- RuMnLaSi2 [I-4m2]: DFT (r2SCAN) density of states within about 0.2 eV of the Fermi level 0.310 states/eV per atom, spin polarisation near the Fermi level 28.07 %, largest spin moment on one atom 3.111 μB
- PbGeCO [P3m1]: DFT (r2SCAN) (remark: doubtful) density of states within about 0.2 eV of the Fermi level 0.149 states/eV per atom
- SnTaS4, 2D form: PBEsol+SOC density of states within about 0.2 eV of the Fermi level 0.413 states/eV per atom
- body-centered cubic W: SCAN density of states within about 0.2 eV of the Fermi level 0.404 states/eV per atom, mean Fermi velocity 8.775 10⁵ m/s